crystal & case & functional & remark & result \\
\hline
gas-phase dissociation SiCpF3 → SiF3 + Cp & - & B2GP-PLYP-D3(BJ)//ωB97X-D3(BJ) & not checked against measurements & bond dissociation energy (BDE) at 0 K 3.48 eV \\
electron-impact ion-pair formation from gas-phase IrI(CO)₂ giving Ir(CO)₂⁺ and I⁻ & - & ωB97M-V//ωB97X-D3(BJ) & not checked against measurements; a ground state's spin is unsure & thermodynamic energy threshold E_thr at 0 K 8.11 eV \\
anatase TiO2 with 1 Te for Ti in 16 formula units & stress-free, space group C2 & HSE06 on r2SCAN+rVV10 geometries & not checked against measurements; functionals give different space groups & theoretical band gap 1.68 eV \\
gaseous Si(OMe)(OEt) & name: ethoxo(methoxo)silicon & ωB97X-D3(BJ) & - & minimum Si–O distance between central atom and ligand 1.636 angstrom; maximum Si–O distance (central atom to ligand) 1.660 angstrom; O-Si-O bond angle 101 deg \\
trimethylsilyl chloride adsorbed on the bare (111) surface of Cu₂O & associative (non-dissociative) adsorption at 0.81 nm⁻² & ωB97M-V//r2SCAN+rVV10 & not checked against measurements; at best metastable, as a reacted form is lower in r2SCAN+rVV10 & adsorption energy (negative if bound) -1.17 eV \\
chlorine substituting for oxygen in amorphous indium zinc oxide with In:Zn = 5:1 & at the position of a host O atom formerly bound to In (2.10 Å), In (2.11 Å) and In (2.15 Å) & r2SCAN & a learned potential made the glass; not checked against measurements; one site in one model; may include the glass's own relaxation; in a larger cell the conduction band may take its electrons; includes a lasting rearrangement of the glass & trap depth Ec − Et (1+/1-) -1.77 eV \\
the gas-phase reaction ZnHF → ZnH + F & - & CCSD(T)//PBE0-D3(BJ) & - & DH_298 (bond dissociation enthalpy) 544.0 kJ/mol \\
S substituting for one Ru atom in the first layer of the Ru(0001) surface & - & BEEF-vdW on rescaled rev-vdW-DF2 geometries & the same calculation in rev-vdW-DF2 missed its lab check on pure metals & substitution energy of S for Ru (S referenced to gas-phase H₂S minus H₂, Ru to solid Ru) -0.50 eV; impurity segregation energy, E(this site) − E(same site type 4.2 Å deep) -2.47 eV \\
gaseous Zn(acac) & name: (acetylacetonato)zinc & ωB97M-V//ωB97X-D3(BJ) & - & Zn 4s character of the excess-electron orbital in the relaxed anion 81 %; O 2p character of the excess-electron orbital in the relaxed anion 9 %; share of the attached electron's orbital in the relaxed anion not accounted for by the isolated atoms' occupied shells 7 %; RMS orbital radius of the additional electron in the relaxed negative ion 1.9 angstrom \\
dissociation of adsorbed SiClOCH(CH₃)₂ into SiOCH(CH₃)₂* and Cl* on Si-terminated C54 TiSi₂(111) & - & RPBE//rev-vdW-DF2 & not checked against measurements & reaction energy for separately adsorbed reactants and products 0.43 eV \\
reaction MoO(Cp)* → Mo(Cp)* + O* on Mo(321) & - & RPBE//rev-vdW-DF2 & - & intrinsic activation energy of the surface step, from the adsorbed reactant 0.57 eV \\
thermal ALD of RuAl on Al-terminated RuAl(100) from Ru(dmbd)(CO)3, then AlH(CH3)2 & doses: 10 Pa for 2 s then 100 Pa for 10 s, with 5 s purges, dmbd: 2,3-dimethylbutadiene & a mean-field microkinetic model on rev-vdW-DF2 (worse than guessing on published processes) & this model missed its lab check; growth from the precursor alone may be false; the model has no sink for the precursor's carbon, so any that stays limits growth; some by-products' volatility is assumed; no growth of RuAl, with solid C favoured; that may be false, as this functional puts deposition too far uphill & net per-cycle Al growth at 100 °C 0.00 atoms/nm²; net per-cycle Ru growth at 100 °C 0.00 atoms/nm² \\
gaseous SnMe2Br & name: bromodimethyltin & B2GP-PLYP-D3(BJ)//ωB97X-D3(BJ) & not checked against measurements & ionisation energy (vertical) 7.77 eV; AIE 6.88 eV; vertical EA 1.65 eV; EA_adiab 2.37 eV; anion vertical detachment energy 2.79 eV \\
the gas-phase reaction AlHCl2 → AlHCl + Cl & - & ωB97M-V//PBE0-D3(BJ) & not checked against measurements & DH_298 (bond dissociation enthalpy) 499.8 kJ/mol; Gibbs free energy change of the reaction at 298 K and 1 bar 460 kJ/mol; Gibbs free energy change of the reaction at 500 K and 1 bar 432 kJ/mol; Gibbs free energy change of the reaction at 700 K and 1 bar 405 kJ/mol \\
gas-phase reaction SnH3(iPr) → SnH2 + C3H8 & - & PBE0-D3(BJ) & - & absolute value of the TS imaginary frequency 1026 1/cm; internuclear distance of the partially broken Sn-H bond in the activated complex 1.693 angstrom; internuclear distance of the partially broken Sn-C bond in the activated complex 2.539 angstrom; dTS(C-H), forming bond 1.862 angstrom \\
extra tin atom in sp² amorphous BN & charge state q = +2, lowest-energy site per supercell, averaged over supercells & r2SCAN & this method missed its lab check; the glass is a bond-switching model & shortest Sn–X distance (X = any atom) 2.09 angstrom \\
nitrogen substituting for oxygen in amorphous indium gallium oxide with In:Ga = 2:1 & charge 0, with N bonded to Ga at 1.91 Å, Ga at 1.92 Å, In at 2.09 Å, In at 2.27 Å & r2SCAN & a learned potential made the glass & q_Bader of that N -1.30 e \\
monoclinic (P21/c) HfO2 with Ce on 12.5% of the cation sites & clamped to the polar phase's (001) plane at +2% biaxial strain, in its own lowest orientation, one quasi-random Hf28Ce4O64 cell & r2SCAN & not checked against measurements & shortest lattice parameter of the pseudocubic cell 5.185 angstrom; intermediate axis length of the pseudocubic unit cell 5.187 angstrom; longest pseudocubic lattice parameter 5.395 angstrom \\
amorphous indium gallium zinc oxide with an atomic ratio of In:Ga:Zn = 1:4:1 & Ga atom (bonded to 5 O at 1.86 to 1.98 Å), pristine, quenched model 1 & LAK on r2SCAN geometries & such values missed their lab check; a learned potential made the glass & nuclear quadrupole coupling constant C_Q of ⁷¹Ga -19.3 MHz \\
α-cristobalite SiO₂(101) slab bearing 4.9 single silanols (≡Si-OH) per square nanometer of surface & band of the O-H stretch of OH bonded to Hf (the higher in wavenumber of 2 such; one mode per cell) at the reacting site after the step Hf-O-H* + SiH3(NiPr2) → Hf-O-SiH3* + HNiPr2 (earlier: HfCl4 binds at O-H and loses Cl as HCl, then H2O replaces the grafted group's Cl with OH, releasing HCl (three times)), 1.6 nm² surface cell & PBEsol & not checked against measurements; the product may have lower forms & per-cell infrared absorption intensity for light polarized normal to the surface 1.2 km/mol \\
Si dangling bond (backed by two N and one O) with B in place of the Si near the interface of SiO2 on Si3N4 & 0.7 Å into the a-Si₃N₄ from interface 2 & HISS & one site in one model; not checked against measurements & passivation reaction energy (negative if exothermic) exchanging atoms with α-rhombohedral B and Si (Fermi level at mid-gap of amorphous Si3N4) -1.86 eV \\
low-density a-InGaZnO₄ (ρ = 4.75 g/cm³) & Zn atom (bonded to 4 O at 1.89 to 2.04 Å), pristine, quenched model 4 & LAK on r2SCAN geometries & such values missed their lab check; a learned potential made the glass & ⁶⁷Zn quadrupole coupling C_Q (eQV_zz/h) 23.7 MHz \\
the gas-phase reaction Zn(OEt)2 + H2S → Zn(OEt)(SH) + EtOH & - & r2SCAN-D4//PBE0-D3(BJ) & not checked against measurements & reaction enthalpy change, ΔH_rxn (298 K) -56.1 kJ/mol \\
Ga-Zn-O in the amorphous phase (Ga:Zn at. ratio 1:5) & Zn atom (neighbours O at 1.95, 1.96, 1.98 and 2.00 Å; nearest metal Zn at 2.75 Å; 4.33 Å from the defect) at an O vacancy (charge +1; the missing O was bonded to 1 Ga and 3 Zn; nearest metals Ga at 1.7 Å, Zn at 1.8 Å, Zn at 2.8 Å, Zn at 2.8 Å and Zn at 3.1 Å) & LAK on r2SCAN geometries & a learned potential made the glass; this form is never the stable one in HSE06 & local s spin magnetization inside the PAW sphere 0.003 electrons; on-site p spin magnetisation within the PAW radius 0.004 electrons; d spin density integrated over the atom's PAW sphere 0.003 electrons \\
monoclinic zirconia & N interstitial (Nᵢ), charge 0, spin 1/2, about C1 symmetry, nucleus: O with 4 Zr at 2.17 to 2.29 Å, 2.77 Å from the atom with the most spin & HSE06 & this charge is never the stable one & oxygen-17 hyperfine interaction tensor eigenvalue closest to zero -9.28 MHz; ¹⁷O HFC principal value Aii (second largest in magnitude) -9.34 MHz; oxygen-17 hyperfine interaction tensor eigenvalue farthest from zero -23.5 MHz; core-polarization contribution to the ¹⁷O isotropic hyperfine coupling constant 3.64 MHz \\
amorphous indium gallium zinc oxide with an atomic ratio of In:Ga:Zn = 1:1:2 & Ga atom (bonded to 4 O; 2.84 Å from the defect) at interstitial H (charge -1; as a hydroxyl; nearest metals Zn at 2.3 Å, Zn at 2.4 Å, In at 2.5 Å, Ga at 2.6 Å and Ga at 2.8 Å) & LAK on r2SCAN geometries & such values missed their lab check; a learned potential made the glass; it may ionize in a larger cell; metals trap two of the electrons, and in HSE06 such forms are almost never as stable as charge +1 & nuclear quadrupole coupling constant C_Q of ⁷¹Ga 16.0 MHz \\
amorphous In-Ga-Zn oxide (In:Ga:Zn = 5:1:3) & O atom (bonded to 2 In and 2 Zn; 3.74 Å from the defect) at an O vacancy holding one H (charge -1; as H on metal; the missing O was bonded to 1 Ga and 2 Zn; nearest metals In at 1.6 Å, In at 1.8 Å, Zn at 1.9 Å, Zn at 3.5 Å and In at 3.6 Å) & r2SCAN & not checked against measurements; a learned potential made the glass; it may ionize in a larger cell; metals trap two of the electrons, and in HSE06 such forms are almost never as stable as charge +1; without the cell's charged background, about 0.2 eV higher per unit of positive charge; with the core hole its sign may differ & initial-state contribution to the O 1s binding energy shift from the average over O atoms in the defect-free film -0.06 eV; initial-state contribution to the O 1s binding energy shift, referenced to the same atom with no defect present -0.32 eV \\
amorphous In-Ga-Zn oxide (In:Ga:Zn = 3:2:1) & Ga atom (bonded to 4 O at 1.82 to 1.90 Å), defect-free, quenched sample 1 & LAK on r2SCAN geometries & such values missed their lab check; a learned potential made the glass & nuclear quadrupole coupling constant C_Q of ⁷¹Ga -16.0 MHz \\
P21/c monoclinic HfO₂ with cation-site La (3.12%) and anion-site F (1.56%) & unstressed, disorder represented by a single Hf₃₁LaO₆₃F quasirandom cell & PBEsol & not checked against measurements & ΔE relative to the polar Pca2_1 phase -52.1 meV per formula unit \\
isolated system of one neutral silicon atom and one neutral ruthenium atom & lowest electronic state identified & scalar-relativistic r2SCAN & - & energy of the next electron configuration found above the lowest at 0.8 Å separation 0.62 eV; energy of the next electron configuration found above the lowest at 0.9 Å separation 0.54 eV; energy of the next electron configuration found above the lowest at 1 Å separation 0.52 eV; energy of the next electron configuration found above the lowest at 1.3 Å separation 0.87 eV; energy of the next electron configuration found above the lowest at 1.4 Å separation 0.16 eV; energy of the next electron configuration found above the lowest at 1.5 Å separation 0.21 eV \\
the gas-phase reaction GeH2(PMe3) → GeH2 + PMe3 & - & r2SCAN-D4//PBE0-D3(BJ) & not checked against measurements & DH_298 (bond dissociation enthalpy) 164.6 kJ/mol \\
In-Zn-O in the amorphous phase (In:Zn at. ratio 1:3) & O atom (bonded to 2 In and 2 Zn; 2.80 Å from the defect) at an O vacancy (charge +2; the missing O was bonded to 4 Zn; nearest metals Zn at 2.4 Å, Zn at 2.5 Å, Zn at 2.6 Å, Zn at 2.6 Å and Zn at 3.3 Å) & r2SCAN & such values missed their lab check; a learned potential made the glass; includes a lasting rearrangement of the glass & oxygen-17 quadrupolar coupling C_Q -2.22 MHz; asymmetry parameter of the nuclear quadrupole interaction 0.13 \\